DFT results

## Nb6CoRu5 in C2/m
r2SCAN results
saturation magnetization: 0.11 T
spin polarisation P(E_F): -4 %

## Co4Sc3Ti in P4/mmm
r2SCAN results
saturation magnetization: 0.14 T
spin polarisation P(E_F): 46 %

## CrIn2O8Pu in Cmmm
r2SCAN results
saturation magnetization: 0.32 T

## Ag2Ca8Si in Cm
r2SCAN results
saturation magnetization: 0.013 T
spin polarisation P(E_F): 45 %

## Cl6KPuSr in P-31c
r²SCAN+rVV10 results
saturation magnetization: 0.20 T

## LaMnOTe2 in C2/m
r2SCAN results
saturation magnetization: 0.41 T
spin polarisation P(E_F): 75 %

## Rb2CaNp3O12 in C2/m
r²SCAN+U results
saturation magnetization: 0.034 T

## Br8NaV2 in C2/m
r²SCAN+U+rVV10 results
saturation magnetization: 0.097 T
spin polarisation P(E_F): 100 %